{"compound": "clean (110) surface of GaAs", "system": "reaction AsH3(g) → AsH2* + H* (dissociative adsorption; AsH2 goes to the Ga atom and H to the P atom) at two bonded surface atoms (bare Ga and bare P), 1.35 nm² cell", "method": "transition-state theory on r2SCAN+rVV10", "remark": "this method missed its lab check on barriers; the saddle may be that of another motion", "base-10 logarithm of the per-site rate (s⁻¹, per free site) of barrier crossing from the gas at 1 Torr and 400 °C": -0.6, "base-10 logarithm of the per-site rate (s⁻¹, per free site) of barrier crossing from the gas at 1 Torr and 550 °C": -0.1, "base-10 logarithm of the per-site rate (s⁻¹, per free site) of barrier crossing from the gas at 1 Torr and 700 °C": 0.2, "log k (base 10, s⁻¹) relative to an intermediate as the starting state, T = 400 °C": 4.4, "log k (base 10, s⁻¹) relative to an intermediate as the starting state, T = 550 °C": 5.8, "log k (base 10, s⁻¹) relative to an intermediate as the starting state, T = 700 °C": 6.8}
{"compound": "galena (lead(II) sulfide)", "system": "N incorporated on the S sublattice", "method": "HSE06 + a hydrogenic model with r2SCAN's band mass", "remark": "spin-orbit coupling matters here, and is left out; this method missed its lab check", "acceptor level (1-/0) above Ev [eV]": 0.00, "acceptor level (1-/0) below Ec [eV]": 0.80}
{"compound": "Ga7AlAs8", "space_group": "F-43m", "system": "Bi on Ga's site, an ordered alloy, on the 4a site with 4 As neighbours at a mean 2.46 Å", "method": "HSE06", "remark": "unreliable, as a larger cell changes the relaxation energy greatly", "Franck-Condon shift dFC for capture of a hole by a center of charge 0 [eV]": 0.17, "average phonon energy for hole capture in charge state 0 [meV]": 21}
{"compound": "NH2 on Ru(10-15) with 1.2 dmpd nm⁻² preadsorbed", "system": "1.69 nm² cell, dmpd: 2,4-dimethylpentadienyl", "method": "r2SCAN+rVV10//rev-vdW-DF2", "remark": "the same calculation in rev-vdW-DF2 missed its lab check on clean surfaces; the clean surface's cell may differ in width", "adsorption energy relative to that on the clean surface (positive = destabilized) [eV]": 0.22}
{"compound": "a-InGaZnO (In:Ga:Zn = 2:2:1)", "system": "In atom (bonded to 5 O; 2.62 Å from the defect) at interstitial H (charge -1; as a hydroxyl; nearest metals In at 2.6 Å, Ga at 2.7 Å, In at 2.8 Å, Ga at 2.8 Å and In at 2.8 Å)", "method": "r2SCAN", "remark": "such values missed their lab check, which had only other elements; a learned potential made the glass; metals trap two of the electrons, and in HSE06 such forms are almost never as stable as charge +1; includes a lasting rearrangement of the glass", "nuclear quadrupole interaction constant C_Q(¹¹⁵In) [MHz]": -298, "η (EFG)": 0.66}
{"compound": "baddeleyite (zirconium dioxide)", "system": "defect pair of Ge incorporated on the Zr sublattice and La incorporated on the Zr sublattice, charge 0, spin 1/2, about C1 symmetry, nucleus: Zr with 7 O at 2.06 to 2.21 Å, 2.18 Å from the atom with the most spin", "method": "DD-PBE0 on HSE06 geometries", "remark": "a lower, rearranged state exists; the isotropic part lacks core polarization", "⁹¹Zr anisotropic hyperfine coupling constant b (A∥ = a + 2b) [MHz]": 0.32}
{"compound": "In3AlAs4 (indium aluminum arsenide)", "space_group": "P-43m, no. 215", "system": "Er incorporated on the In sublattice, an ordered alloy", "method": "DD-RSH-CAM", "only thermodynamically stable charge state [e]": 0.00}
{"compound": "clean (110) surface of molybdenum", "system": "band of the C-H stretch of CH bonded to two C and O (one mode per cell) at the reacting site after the step AlMe2(OiPr) → AlMe(OiPr)* + Me*, 1.1 nm² cell", "method": "r2SCAN+rVV10", "remark": "the product may have lower forms", "mean length of the bonds involved in the stretch [Å]": 1.113, "longitudinal Cartesian force constant between the bonded atoms [eV/Å²]": 23.4}
{"compound": "a-InGaZnO (In:Ga:Zn = 2:3:1)", "system": "Ga atom (with a share of the trapped electrons; neighbours O at 1.84, 1.92 and 1.93 Å; nearest metal In at 2.75 Å; 1.98 Å from the defect) at an O vacancy (charge 0; the missing O was bonded to 1 In, 1 Ga and 1 Zn; nearest metals In at 1.8 Å, Ga at 2.0 Å, Zn at 2.2 Å, In at 3.3 Å and In at 3.5 Å)", "method": "HSE06 ΔSCF on r2SCAN geometries", "remark": "not checked against measurements; a learned potential made the glass; includes a lasting rearrangement of the glass", "Ga 2p XPS binding energy shift vs. the mean over Ga atoms in the defect-free film [eV]": -0.13}
{"compound": "amorphous-phase La2Si2O7", "system": "reaction Si-O + NH3 → Si-NH2 + H-O of one molecule with one Si-O bond, at one 1.64 Å bond picked for a low product, with the attacked Si bonded to 4 O, and the leaving O to 1 Si and 2 La at angles of 86° and 165° to the bond", "method": "PBE0-D3(BJ) on r2SCAN+rVV10 geometries", "remark": "a learned potential made the glass", "calculated band gap Eg at Γ of the pristine host (no molecule present) [eV]": 6.68, "calculated Γ-point electronic gap of the cell in the initial state (molecule in place, not yet reacted) [eV]": 6.82, "calculated Γ-point band gap of the cell at the transition state [eV]": 6.45, "calculated Γ–Γ gap of the periodic cell in the product configuration [eV]": 6.72}
{"compound": "an intermediate of the gas-phase ligand exchange Ru(Me-amd)2(CO)2 + AlCl3 → Ru(Me-amd)Cl(CO)2 + Al(Me-amd)Cl2", "system": "singlet, with both the old and the new bonds; Me-amd: N,N'-dimethylacetamidinate", "method": "ωB97X-D3(BJ)", "entropy minus the summed entropies of the isolated reactants, all at 1 bar and 298 K [J/(mol K)]": -211.0, "Hirshfeld partial charge summed over the first reactant's atoms [e]": 0.25}
{"compound": "hydroxylated monoclinic HfO2(001), with 7.6 bridging OH per nm², then modified (OH replaced by Cl: 1.9 per nm²)", "system": "recoil ejection of HfCl from the surface, kick along the outward normal to the group HfCl as a whole, which has 5 Hf-O bonds to the surface and whose Hf lies 2.25 Å below the highest atom, 1.06 nm² cell at 0 K, one trajectory after a recoil of 20.37 eV", "method": "r2SCAN molecular dynamics", "remark": "may be off, as the trajectory didn't conserve energy well", "ΔE_pot(t = 119.05 fs) [eV]": 11.84, "ΔE_pot(t = 146.44 fs) [eV]": 11.88, "ΔE_pot(t = 177.94 fs) [eV]": 12.37, "ΔE_pot(t = 209.44 fs) [eV]": 12.83, "ΔE_pot(t = 237.94 fs) [eV]": 12.72, "ΔE_pot(t = 267.94 fs) [eV]": 13.21}
{"compound": "nickel disilicide", "space_group": "Fm-3m, no. 225", "system": "solute Sb atoms, rich limits set by the pure elements or spontaneous vacancies, ignoring other compounds", "method": "RPBE on r2SCAN geometries", "remark": "not checked against measurements", "activation energy for interstitial diffusion at equilibrium under Ni-rich conditions, referenced to the most stable site [eV]": 5.41, "activation energy for interstitial diffusion at equilibrium under Si-rich conditions, referenced to the most stable site [eV]": 4.94}
{"compound": "second transition state in the aqueous oxidation of the In-P bond of In(OH)2(H2O)-PH2 (a cluster model of InP) by H2O2 with H3O⁺", "system": "3 further explicit waters, etchant at 1 mol/L, its parts already together, multistep oxidation; at this point: In-O forms", "method": "ωB97M-V/SMD//B3LYP-D4", "Wiberg bond index (WBI) for the In-P bond to the departing group": 0.63, "IAO charge on the central In atom [e]": 1.43, "charge of the departing P atom in the intrinsic atomic orbital basis [e]": 0.80, "WBI of the forming In–O bond": 0.11}
{"compound": "diffusion of the interstitial C along the coincidence interface of tetragonal MoSi2(110) with Ti(0001)", "system": "matched at 4:9 surface cells, rotated by 0.1°, Ti strained by 2.8% and 2.5%", "method": "r2SCAN", "remark": "this method missed its lab check; an idealized interface; the defect probably lies lower away from the interface", "ΔEm ([-111]) [eV]": 1.36, "migration energy in the plane, orthogonal to [-111] [eV]": 1.36, "lowest-direction migration energy relative to bulk [eV]": 0.84, "migration barrier in the easiest direction minus the bulk's, plus the segregation energy [eV]": -4.40}
{"compound": "substrate-free ZrO2 film with a thickness of 6 cation layers, cut parallel to the (100) plane of the polar Pca21 crystal", "system": "polar axis c, 1×2 cell, bare, doped with 1 Hf for Zr per 51 Å² cell, dopants in the second cation layer", "method": "r2SCAN+rVV10", "remark": "not checked against measurements; the doped film is only metastable", "solution energy (taking up monoclinic HfO2 and giving off monoclinic ZrO2) [eV per Hf]": 0.038, "doping-induced shift of the dopant-side vacuum level relative to the far-side vacuum level [eV]": -0.02}
{"compound": "substitutional Sc on the Hf site in freestanding 1T-HfS2 monolayer", "method": "rev-vdW-DF2", "remark": "depends on the cell's size; such values missed their lab check", "donor level (0/1+) above Ev [eV]": -0.85, "donor level (0/1+) below Ec [eV]": 2.07, "(+1/0) charge transition level relative to the vacuum level [eV]": -7.37}
{"compound": "(110) surface of α-PdCl2", "system": "reaction Pd* + CH3CN(g) → Pd(CH3CN)* at a top Pd atom (originally bonded to 4 Cl), 1.55 nm² cell", "method": "rev-vdW-DF2//r2SCAN+rVV10", "remark": "not checked against measurements; a state may be metastable", "ΔE_uptake of the ligand [eV]": -0.12}
{"compound": "aqueous PO(OH)2-OPO(OH)2 + H3PO4 reaction (P–O cleavage, cluster model of phosphosilicate glass)", "system": "3 further explicit waters, etchant at 1 mol/L, associative path", "method": "PBE0-D3(BJ)/SMD//B3LYP-D4", "remark": "this method missed its lab check", "reactant-complex free energy at 25 °C, referenced to the free reactants [kJ/mol]": -40.9, "Gibbs free energy of the first transition state (P-O bond formation and H transfer) relative to the separated reactants at 25 °C [kJ/mol]": 72.2, "Gibbs free energy of the intermediate (adduct) relative to the separated reactants at 25 °C [kJ/mol]": 64.9, "Gibbs free energy ΔG at 25 °C of the second transition state, in which the P–O bond breaks and H is transferred, referenced to infinitely separated reactants [kJ/mol]": 60.7, "free energy of the product complex with respect to the isolated reactants at 25 °C [kJ/mol]": -34.5}
{"compound": "Si(OEt)4 adsorbed on a free monolayer of WS2", "system": "coverage 0.72 per nm², intact", "method": "ωB97M-V//r2SCAN+rVV10", "remark": "not checked against measurements", "E_ads (negative for stable adsorption) [eV]": -0.89}
{"compound": "the gas-phase ligand exchange MoOF4 + TiCl4 → MoOClF3 + TiCl3F", "method": "r2SCAN-D4//ωB97X-D3(BJ)", "remark": "not checked against measurements; part of the path wasn't followed, so the barrier may be higher", "singlet TS enthalpy at 298 K with respect to the isolated reactants [kJ/mol]": 20.2}
{"compound": "α-cristobalite SiO2(101) with 4.9 single silanols per nm²", "system": "band of the Hf-O stretch of O bonded to B and Hf (one mode per cell) at the reacting site after the step B-O-H* + HfCl4 → B-O-HfCl3* + HCl (earlier: BCl3 binds at O-H and loses Cl as HCl, then H2O replaces the grafted group's Cl with OH, releasing HCl (twice)), 1.6 nm² cell", "method": "PBEsol", "remark": "such values missed their lab check in r2SCAN+rVV10; the product may have lower forms; less sure, as it couples to atoms that were held", "harmonic normal-mode frequency [cm-1]": 608}
{"compound": "amorphous-phase GeS2", "system": "reaction Ge-S + HCl → Ge-Cl + H-S of one molecule with one Ge-S bond, at one 2.22 Å bond picked as typical, with the attacked Ge bonded to 4 S, and the leaving S to 2 Ge at an angle of 106° to the bond, before the molecule comes", "method": "r2SCAN+rVV10", "remark": "a learned potential made the glass", "Bader charge on the attacked Ge atom [e]": 1.41, "Bader charge of the leaving sulfur [e]": -0.70}
{"compound": "hydroxylated α-Al2O3(0001) at 15.3 bridging OH per 100 Å², after replacing 10.2 OH per 100 Å² by Br", "system": "reaction OH(surface) + HBr(g) → Br(surface) + H2O(g), 1.37 nm² cell", "method": "rev-vdW-DF2//r2SCAN+rVV10", "remark": "not checked against measurements; a rebuilt layer, which a real surface needn't reach", "mean energy of reaction for building up this coverage from zero [eV]": 0.39, "mean energy change of the reaction on going from 5.1 nm⁻² to this coverage [eV]": 0.44}
{"compound": "MgZn3Se4 (magnesium zinc selenide)", "space_group": "P-43m, no. 215", "system": "As incorporated on the Zn sublattice, an ordered alloy", "method": "r2SCAN with HSE06 band edges", "remark": "the host's gap may be too narrow", "donor level (0/1+) above Ev [eV]": 1.75, "donor level (0/1+) below Ec [eV]": 0.89, "acceptor level (1-/0) above Ev [eV]": 2.28, "acceptor level (1-/0) below Ec [eV]": 0.36}
{"compound": "amorphous HfO2 on an amorphous InGa3Zn2O8 substrate", "system": "added Al atom (bonded to 5 O at 1.80 to 1.94 Å; 1.2 Å into the amorphous InGa3Zn2O8 from the interface) at Al on Ga's site with added H (charge +1; 1.4 Å into the amorphous InGa3Zn2O8 from the interface) in a stack", "method": "r2SCAN ΔSCF on HSE06 geometries", "remark": "atoms' shifts narrowly missed their lab check; one small model of the interface", "Al 2p core-level binding energy referenced to the a-InGa3Zn2O8 VBM (calibrated against one experimental line) [eV]": 72.62}
{"compound": "the reaction AlCl2I* → AlCl2* + I* on Al/Cu-terminated η2-CuAl(001) (axes b < c < a)", "method": "RPBE//rev-vdW-DF2", "intrinsic activation energy of the surface step, from the adsorbed reactant [eV]": 0.34, "transition-state energy relative to the gas-phase reactant [eV]": -1.05}
{"compound": "amorphous InGaO_x (In/Ga = 1/5)", "system": "O atom (bonded to 3 Ga; 2.46 Å from the defect) at interstitial H (charge -1; as a hydroxyl; nearest metals Ga at 2.4 Å, Ga at 2.6 Å, Ga at 2.7 Å, Ga at 2.7 Å and Ga at 2.8 Å)", "method": "LAK on r2SCAN geometries", "remark": "such values missed their lab check; a learned potential made the glass; metals trap two of the electrons, and in HSE06 such forms are almost never as stable as charge +1", "¹⁷O quadrupolar coupling constant C_Q [MHz]": 4.61}
{"compound": "polar Pca2_1 Hf0.5Zr0.5O2(111) slab between the (0001) faces of two ruthenium electrodes shorted together", "system": "6 cation planes thick, ordered alloy, hcp Ru strained to fit the film, abrupt single-domain model, polarization counted from cubic fluorite, with Hf in place of all the outermost cations at its top interface, at the bottom electrode", "method": "TASK on r2SCAN+rVV10 geometries", "remark": "the same calculation in r2SCAN+rVV10 missed its lab check; includes any change in the interface's bonding", "change in electron barrier height on polarisation reversal (pointing away from the electrode minus towards it) [eV]": -0.24}
{"compound": "wurtzite aluminum nitride", "system": "defect pair of Li incorporated on the Al sublattice and Y incorporated on the Al sublattice, charge -1, spin 1/2, about Cs symmetry, nucleus: Y with 5 N at 2.15 to 2.70 Å, part of the defect, 2.16 Å from the atom with the most spin", "method": "DD-PBE0 on HSE06 geometries", "remark": "the isotropic part lacks core polarization", "⁸⁹Y isotropic hyperfine coupling constant [MHz]": -8.19, "axial component b of the ⁸⁹Y hyperfine tensor (where A∥ = a + 2b) [MHz]": -5.77}
{"compound": "YSi", "space_group": "Cmcm", "system": "interstitial O next to a vacancy of Si", "method": "PBEsol", "remark": "not checked against measurements", "defect formation energy relative to the lowest-energy O site at the Y-rich limit where a native defect becomes spontaneous [eV]": 0.00, "defect formation energy relative to the lowest-energy O site at the Si-rich limit where a native defect becomes spontaneous [eV]": 2.70, "ΔEf relative to the most stable O site (midpoint chemical potentials) [eV]": 0.91}
{"compound": "the gas-phase protolysis Ir(acac)3 + HI → Ir(acac)2I + Hacac", "system": "Hacac: acetylacetone (enol), acac: acetylacetonate", "method": "PBE0-D3(BJ)//ωB97X-D3(BJ)", "remark": "the same calculation in ωB97M-V missed its lab check on transition metals' reaction enthalpies", "enthalpy of reaction at 298 K [kJ/mol]": 42.1}